| Crystal | Symmetry | Functional | Result |
|---|---|---|---|
| HfZrPt4Zn2 | #123 | r²SCAN | reflectance at 450 nm 55 %; reflectance at 550 nm 55 %; reflectance at 633 nm 54 %; reflectance at 650 nm 54 % |
| beta-Mg3As2 | P-3m1 | r²SCAN shifted to the HSE06 gap | long-wavelength refractive index 3.02; electronic dielectric constant 9.10; n at 589 nm 3.47; long-wavelength refractive-index anisotropy 0.131; optical birefringence at 589 nm 0.235; absorption threshold for vertical transitions at α = 1 μm⁻¹ 2.12 eV |